Calculated properties

| formula | symmetry | system | method | remark | result |
|---|---|---|---|---|---|
| CdZn4Se2Te3 | R3m | +1% uniaxial strain along [1-100] | r²SCAN | - | min. optical phonon freq. at Γ (imag. as negative) 25.98 cm^-1 |
| orthorhombic ZrNb5 | Cmmm, #65 | - | GGA-PBEsol | - | polycrystalline longitudinal sound velocity 4.764 km s⁻¹; polycrystalline transverse sound velocity 1.685 km s⁻¹; elastic-constant Debye temperature TD 217.0 K |
| LiCa2NS | P4/mmm | - | PET-MAD-S 1.6+D3(BJ) (machine-learned potential) | without LO-TO splitting | highest-frequency Γ mode without LO–TO splitting 678 cm^-1 |
| orthorhombic Sr2CuO3 | Immm, #71 | -1.2% biaxial strain in the (001) plane | r²SCAN | - | electronic density of states near the Fermi level (within about 0.2 eV) 0.117 states/eV per atom; strain energy 2.619 meV/atom; half-trace of the in-plane stress tensor (compression negative) -2.479 GPa |
| tetragonal Cd2GeSiAs4 | I-4, #82 | - | r²SCAN | - | formation energy from the elements -0.18 eV/atom |
| tetragonal Cu2HgPbS4 | I-42m, #121 | +2% biaxial strain in the (001) plane | GGA-PBEsol | - | V/N 21.9 Å³/atom |
| monoclinic K4SnGeSe2Te2 | Pm, #6 | - | HISS | - | orientationally averaged effective hole mass (harmonic average) 0.418 m0; mixing energy relative to K2SnSeTe and K2GeSeTe in the P21/m structure -0.905 meV/atom |
| 2H-VSe2 | - | - | rVV10 | without LO-TO splitting | highest-frequency Γ mode without LO–TO splitting 319 cm^-1 |
| orthorhombic Ba2CaF6 | Immm, #71 | - | AM05 | doubtful: it includes the strain energy of another functional's geometry | formation energy from the elements -3.83 eV/atom |
| tetragonal TiVGe | I4/mmm, #139 | - | r2SCAN+rVV10 | - | electronic density of states near the Fermi level (within about 0.2 eV) 0.515 states/eV per atom |
| tetragonal Cs2HgSiSe4 | I-42m, #121 | - | r2SCAN+SOC | - | V/N 32.7 Å³/atom |
| tetragonal CaNi4AsP2 | P4/mmm, #123 | - | GGA-PBEsol | - | B0 145 GPa |
| rhombohedral Sr3Zn3BiAs2H3 | R3, #146 | at 5 GPa | DD-r2SCANH | - | theoretical energy gap 2.00 eV |
| trigonal HfHgSe2 | P3m1, #156 | - | GGA-PBEsol | - | formation energy from the elements -0.94 eV/atom |
| tetragonal B5N2P2As | I-4m2, #119 | - | GGA-PBEsol | - | G_Hill 178.4 GPa; VRH-averaged elastic modulus E 414.9 GPa; elastic modulus C11 446.7 GPa; elastic modulus C12 47.89 GPa; elastic modulus C13 106.6 GPa; elastic modulus C33 431.4 GPa |
| hexagonal Ta4AuC2S | P-6m2, #187 | - | MACE-MPA-0 (machine-learned potential) | doubtful: it relaxed to a cell whose proportions differ from the given one's by over 8%; without LO-TO splitting | highest-frequency Γ mode without LO–TO splitting 538 cm^-1 |